With r2SCAN on r2SCAN+rVV10 geometries, we obtain for a Si atom (bonded to 3 H and N; Si-N 1.74 Å) of intact adsorbed trisilylamine on bare non-crystalline InGaZnO₄ (0.86 nm⁻² coverage) (remark: one small patch, and a learned potential made the glass; at best metastable, as a reacted form is lower) a ground-state partial charge on Si from Bader analysis of 2.70 e, a Si Bader charge (core-hole state, incl. hole charge) of 1.99 e and a number of electrons gained by the adsorbate on core-hole formation from Bader analysis, which overestimates the charge transfer of 0.22.

Calculations on dissociative electron capture by HfCl₃(OH) in the gas phase giving HfCl₃ + OH⁻ with CCSD(T)//ωB97X-D3(BJ) (remark: not checked against measurements) yield a thermochemical onset at 0 K of 4.02 eV.

With r2SCAN+rVV10, we obtain for atomic F adsorbed on fluorinated bixbyite In2O3(111), with 10.1 F per nm² (adsorbate density 0.56 nm^-2) (remark: the gap nearly closes, so it's sensitive to the cell and method; one of several forms of this termination; a bond of the surface opens) an adsorption-induced deformation energy of the surface of 2.49 eV, an interaction energy of the deformed adsorbate and surface of -4.37 eV, a dispersion component of the adsorption energy from the nonlocal correlation functional of -0.08 eV, a change in vibrational zero-point energy (ZPE) due to adsorption of 0.05 eV and a highest-frequency harmonic mode of the adsorbate of 447 cm⁻¹.

Calculations on a C atom (in C3H6O2; bonded to 3 H and C) of reacted EtCOOH (turned into C4H9O2 (with CH3 from the slab, on Si)) on SiO₂ (amorphous, Si-CH₃ coverage 4.1 nm⁻²) (0.69 nm⁻² coverage) with PBEsol ΔSCF on r2SCAN+rVV10 geometries (remark: its lab check passed, but had no case like this; one small patch, and a learned potential made the glass; other products may be lower) yield a C 1s binding energy (referenced to the vacuum level of the adsorbate-free surface, calibrated to one measured line) of 289.78 eV.

Calculations on ZrAs2 (space group Pnma) (r2SCAN structure, axes b < a < c) with LAK yield a G/A (ballistic) across (001) of 0.0594 ×10¹⁵ S/m², a G/A (ballistic) across (100) of 0.134 ×10¹⁵ S/m², a G/A (ballistic) across (010) of 0.104 ×10¹⁵ S/m², a G/A (ballistic) across (110) of 0.117 ×10¹⁵ S/m², a G/A (ballistic) across (101) of 0.116 ×10¹⁵ S/m² and a G/A (ballistic) across (011) of 0.101 ×10¹⁵ S/m².

Calculations on the 11 O atoms (those within 4 Å of the defect) at an O vacancy holding one H (charge -1; as H on metal; the missing O was bonded to 1 Ga and 3 Zn; nearest metals Ga at 1.7 Å, Zn at 2.0 Å, Zn at 2.7 Å, Zn at 3.1 Å and Zn at 3.2 Å) in amorphous In-Ga-Zn-O (In:Ga:Zn = 1:3:6) with r2SCAN (remark: not checked against measurements; a learned potential made the glass; it may ionize in a larger cell; metals trap two of the electrons, and in HSE06 such forms are almost never as stable as charge +1; without the cell's charged background, about 0.2 eV higher per unit of positive charge) yield an average initial-state O 1s core-level binding energy shift relative to the same atoms in the defect-free structure of -0.02 eV.

With HSE06 on r2SCAN geometries, we obtain for a Zn atom (bonded to 4 O; 2.97 Å from the defect) at interstitial H (charge -1; as H on metal; nearest metals Ga at 1.6 Å, Zn at 2.1 Å, Zn at 3.0 Å, In at 3.2 Å and Zn at 3.3 Å) in amorphous In-Ga-Zn-O (In:Ga:Zn = 1:1:2) (remark: such values missed their lab check; a learned potential made the glass; usually not the lowest form at this charge; includes a lasting rearrangement of the glass) a C_Q(⁶⁷Zn) of -17.4 MHz.

With harmonic transition-state theory on RPBE//rev-vdW-DF2, we obtain for the reaction AlBr* → Al* + Br* on Mo(321) a decadic logarithm of the forward rate coefficient in s⁻¹ at 200 °C of 11.4, a decadic logarithm of the forward rate coefficient in s⁻¹ at 300 °C of 11.5, a decadic logarithm of the forward rate coefficient in s⁻¹ at 400 °C of 11.6, a log10 of the reverse reaction rate per site in s⁻¹ at unit coverages and 300 °C of 7.7 and a log10 of the reaction probability per gas-surface collision at 300 °C of 0.0.

With r2SCAN-D4//ωB97X-D3(BJ), we obtain for the gas-phase dissociative ionization e⁻ + CF2ClI → CF2I⁺ + Cl + 2 e⁻ a thermochemical onset at 0 K of 11.40 eV.

With r2SCAN, we obtain for CuAl2-type dimolybdenum boride (structure optimized with r2SCAN) (remark: the lattice has imaginary phonons at 295 K in one or more functionals) an average carrier speed at the Fermi level of 5.30 ×10⁵ m/s.

With optB88-vdW//rev-vdW-DF2, we obtain for SiHF₂* dissociation to SiF₂* + H* on Si-terminated PtSi(011) (cell axes ordered b < a < c) (remark: the same calculation in rev-vdW-DF2 missed its lab check) an activation energy (Ea) relative to the adsorbed reactant state of 0.51 eV.

With r2SCAN ΔSCF on r2SCAN+rVV10 geometries, we obtain for an S atom (in C2H5S; bonded to C, and to 2 Al of the surface) of reacted EtSH (split into C2H5S (on Al) and H (on N)) on bare AlN (101̄0) substrate (1.08 nm⁻² coverage) (remark: its lab check passed, but had no case like this; other products may be lower) a S 2p3/2 binding energy (referenced to the vacuum level of the adsorbate-free surface, calibrated to one measured line) of 166.99 eV.

Calculations on H-terminated Si(100)-(2×1), one H per dimer atom, after substituting Br for 3.4 H per nm² (1.18 nm² supercell) with r2SCAN+rVV10 yield a Bader charge state (average net charge) of newly added Br attached to 1 Si of -0.69 e and a d(Br-Si), mean for added Br bonded to 1 Si of 2.244 angstrom.

With B3LYP-D4/C-PCM, we obtain for the aqueous cleavage of the In-P bond of InCl2(H2O)-PH2 (a cluster model of InP) by acid hydrolysis with H3O⁺ (3 further explicit waters, etchant at 1 mol/L, hydrolysis) (remark: this method missed its lab check; the metal has fewer neighbors than in many solids, so may react far more easily than its film; the metal may hold too few waters; ωB97M-V's barriers on metals are below measured ones) a free energy rise between the two structures that determine the ωB97M-V barrier (25 °C) of 63.9 kJ/mol.

With r2SCAN, we obtain for an Ag atom occupying a Hf lattice site in monoclinic hafnium dioxide (space group P2₁/c) (net magnetization 0 μB (q = -1), 1 μB (q = -2)) (remark: the host also self-traps holes; such barriers missed their lab check, and real ones can be far lower) a hole capture barrier Eb (classical, CCD, initial charge state q = -2) of 0.14 eV and a nonradiative hole capture barrier in the Marcus approximation, charge state -2 before capture of 0.07 eV.

With r2SCAN+rVV10//rev-vdW-DF2, we obtain for the reaction cyclo[C(CH(CH3)2)CH2CH2C(CH3)CHCH]* → cyclo[C(CH(CH3)2)CHCH2C(CH3)CHCH]* + H* on Ru(0001) (remark: not checked against measurements) a ΔEr (each adsorbed species calculated separately) of -0.93 eV.

Calculations on the reaction HN(CH3)2* → CH3NHCH2* + H* on Cu(111) with rev-vdW-DF2 (remark: not checked against measurements) yield a ΔEr (each adsorbed species calculated separately) of 0.84 eV.

With RPBE//r2SCAN+rVV10, we obtain for the reaction 1/2 F2(g) → F(surface) on initially bare CoSi2(111), ending in a Si-Co-Si trilayer, after adsorbing 16.4 F per nm² (1.10 nm² cell) (remark: not checked against measurements; a rebuilt layer, which a real surface needn't reach; r2SCAN+rVV10's magnetism here may be an artefact) a mean differential reaction energy over the range from zero to this coverage of -3.63 eV and a mean energy change of the reaction on going from 12.8 nm⁻² to this coverage of -3.30 eV.

With B2GP-PLYP-D3(BJ)//ωB97X-D3(BJ), we obtain for the gas-phase ion-pair formation e⁻ + GaH3(NHMe2) → GaH2(NHMe2)⁺ + H⁻ + e⁻ (remark: not checked against measurements) a thermochemical onset at 0 K of 8.29 eV.

Calculations on Cl loss from RhF₂Cl⁺ to give RhF₂⁺ in the gas phase with ωB97M-V//ωB97X-D3(BJ) (remark: not checked against measurements) yield an energy of dissociation at 0 K of 1.58 eV.

With ωB97M-V//ωB97X-D3(BJ), we obtain for the gas-phase dissociative ionization e⁻ + AlMe2(NHMe) → AlMe(NHMe)⁺ + CH3 + 2 e⁻ (remark: not checked against measurements) a thermochemical onset at 0 K of 9.85 eV.

With DD-PBE0 on r2SCAN+rVV10 geometries, we obtain for a perovskite superlattice with SrTiO₃ and BaZrO₃ layered parallel to the (110) plane (3 and 1 cation planes in turn, stress-free, space group Pmc21) (remark: not checked against measurements) a theoretical E_gap of 3.81 eV.

Calculations on a Hf atom (in C8H25HfN4; bonded to 4 N, and to O of the surface) of reacted Hf(NMe2)4 (turned into C8H25HfN4 (with H from the slab, on O)) on β-Si3N4(0001) with 6.0 OH and 6.0 NH per nm² (coverage 0.67 per nm²) with PBEsol ΔSCF on r2SCAN+rVV10 geometries (remark: not checked against measurements; the surface is metastable, as it has a lower form; other products may be lower; less sure for a transition metal in a compound) yield a Hf 4f7/2 binding energy shift relative to Hf bonded to 4 N in gas-phase Hf(NMe2)4 of 0.41 eV.

Calculations on the gas-phase ligand exchange SnCl4 + BH3 → SnHCl3 + BH2Cl with r2SCAN-D4//ωB97X-D3(BJ) (remark: not checked against measurements) yield a ΔH_rxn at 298 K of -32.4 kJ/mol.